MACE-MPA-0 (machine-learned potential) gives Sr3Cr2O8 (R-3m) (+1.5% uniaxial strain along [0001], other dimensions held) an energy relative to the unstrained structure of 1.609 meV/atom and a uniaxial stress (tension positive) of 2.298 GPa.

HISS gives triclinic C$_{4}$H$_{5}$BrClN$_{3}$ (P-1, No. 2) (pressure: 1.5 GPa) (remark: doubtful) a harmonic mean of the directional hole effective masses of 1.300 m_e.

HISS gives orthorhombic Ta$_{3}$Ti$_{2}$W$_{3}$ (Immm, No. 71) (-0.8% strain applied along the [001] axis) a theoretical bandgap of 0.00 eV.

PBEsol predicts that B2 NiMn (Pm-3m) (-0.5% biaxial strain in the (001) plane) has a density of states within about 0.2 eV of the Fermi energy of 0.774 states/eV per atom, an average Fermi velocity of 3.299 10⁵ m/s, a spin polarization near the Fermi level of -64.60 %, a maximum site-projected spin moment of 3.419 Bohr magnetons, a MCA energy (positive for easy-axis anisotropy) of -0.008 meV/atom and a magnetocrystalline anisotropy energy density (positive for an easy axis) of -0.109 MJ/m³.

LAK gives monoclinic Fr$_{3}$YLu$_{2}$S$_{6}$ (C2/m, No. 12) (pressure: 1 GPa) a theoretical min. direct gap of 2.969 eV.

HSE06 gives B2 Mo$_{0.5}$W$_{0.5}$ (remark: without LO-TO splitting) a top zone-centre optical mode of 189 cm⁻¹.

PBEsol gives MgGeAl2In2Te8 (Cm) a ΔE$_{f}$ of -0.29 eV atom⁻¹.

RPA@r2SCAN gives cubic MgRhNiIn (F-43m, No. 216) a ΔE$_{f}$ of -0.38 eV atom⁻¹.

HSE06 predicts that Mg2AgAlTe4 (I-42m) (-1.5% biaxial strain in the (100) plane, other dimensions held) has a theoretical min. direct gap of 2.744 eV, a harmonic mean of the directional hole effective masses of 0.469 m_e, an energy relative to the unstrained structure of 3.872 meV/atom and a half-trace of the in-plane stress tensor (compression negative) of -1.420 GPa.

HSE06+D3 gives monoclinic Bi$_{3}$SbSe$_{2}$Te$_{4}$ (Pm, No. 6) (remark: doubtful) a k (589 nm) of 1.966.

SCAN predicts that trigonal MgGeTeO$_{6}$ (P312, No. 149) has a theoretical bandgap of 3.31 eV.

r2SCAN predicts that orthorhombic TaW$_{7}$ (Immm, No. 71) has an atomic volume of 16.1 Å³ per atom.

r2SCAN predicts that tetragonal CrRh$_{2}$Pb (I4/mmm, No. 139) ((001) biaxial strain, ε = +2%) has a cell length a of 4.250 Å, a cell length c of 7.176 Å, a crystallographic density D$_{x}$ of 11.91 g/cm^3, an avg. NN distance r$_{NN}$ of 2.781 Å, a minimum distance from Cr to its nearest neighbors of 2.781 Å and a distance from Cr to its farthest first-shell neighbor of 3.005 Å.

r2SCANh gives MgTiTe2 (P63/mmc) an atomic volume of 23.7 Å³ per atom.

SevenNet-0 (machine-learned potential) gives rhombohedral CSi$_{5}$ (R32, No. 155) a ΔE$_{f}$ of 0.24 eV atom⁻¹.

optB86b-vdW gives orthorhombic IrPtRh$_{4}$Ni$_{2}$Al$_{8}$ (Imm2, No. 44) (remark: doubtful: it includes the strain energy of another functional's geometry) a ΔE$_{f}$ of -0.90 eV atom⁻¹.

N12 predicts that hexagonal Ti$_{5}$Ge$_{3}$Se (P6$_{3}$/mcm, No. 193) has a density of states within about 0.4 eV of the Fermi energy of 0.605 states/eV per atom.

BEEF-vdW predicts that tetragonal Au$_{4}$Sn$_{3}$Sb (I4/mmm, No. 139) (remark: doubtful: it includes the strain energy of another functional's geometry) has a ΔE$_{f}$ of -0.06 eV atom⁻¹.

optPBE-vdW gives tetragonal LaPd$_{2}$Al$_{2}$ (P4/nmm, No. 129) ((001) biaxial strain, ε = +1%) an atomic volume of 20.3 Å³ per atom.

r2SCAN predicts that tetragonal NaBaTeF (P4/nmm, No. 129) has an atomic volume of 27.6 Å³ per atom.

rMS-RPBEl predicts that orthorhombic Sr$_{2}$InBi$_{5}$ (Cmmm, No. 65) has a density of states within about 0.2 eV of the Fermi energy of 0.619 states/eV per atom.

r2SCAN+D4 gives C2H12Ga2N2 (P21/c) (at 1 GPa) (remark: doubtful) a harmonic mean of the directional hole effective masses of 2.604 m_e.

TASK gives trigonal ordered Pt$_{2}$CuSe$_{1.5}$S$_{1.5}$ (P3m1, No. 156) a density of states within about 0.4 eV of the Fermi energy of 0.252 states/eV per atom.

PBEsol predicts that AlIn5P6 (P31m) has an elastic tensor component C$_{13}$ of 38.10 GPa, an elastic tensor component C$_{33}$ of 137.7 GPa, an elastic tensor component C$_{44}$ of 27.79 GPa, a Poisson's ratio from the Hill-averaged bulk and shear moduli of 0.292, a H$_{V}$ (empirical estimate) of 5.080 GPa and a polycrystalline longitudinal sound velocity of 5.072 km/s.

BEEF-vdW gives cubic MnIr$_{3}$Ga$_{4}$ (Im-3m, No. 229) (remark: not the ground state) a density of states within about 0.2 eV of the Fermi energy of 0.574 states/eV per atom, a spin polarization near the Fermi level of -65.24 % and a maximum site-projected spin moment of 1.538 Bohr magnetons.

rVV10 gives orthorhombic CBr$_{2}$S$_{4}$ (Pna2$_{1}$, No. 33) a CBM effective mass of 0.52 m_e.

HSE06 predicts that tetragonal GeO$_{2}$ (I4$_{1}$/amd, No. 141) has a theoretical bandgap of 4.56 eV. Experiment gives GeO2 (rutile, P42/mnm) a band gap of 4.68 eV.

HSE06 predicts that monoclinic Li$_{2}$NiBr$_{5}$ (Cm, No. 8) has a magnetic moment per atom of 0.00 μ_B/atom.

r2SCAN predicts that orthorhombic Ga$_{6}$AsP$_{5}$ (C222, No. 21) (+0.8% strain applied along the [010] axis) has an energy relative to the unstrained structure of 0.405 meV/atom and a uniaxial stress (tension positive) of 0.823 GPa.

SG4 gives cubic ZnTe ([110]–[001] shear strain: +3.38%) a CBM effective mass of 0.09 m_e. In the lab, unstrained ZnTe (F-43m) shows an electron mass of 0.124 m_e.

r2SCAN gives Y2Zn2Cu (C2/m) (remark: without LO-TO splitting) a top zone-centre optical mode of 204 cm⁻¹.

r2SCAN+D3(BJ)-ATM gives triclinic C$_{8}$H$_{12}$O$_{4}$ (P-1, No. 2) (remark: doubtful) a harmonic mean of the directional hole effective masses of 2.487 m_e.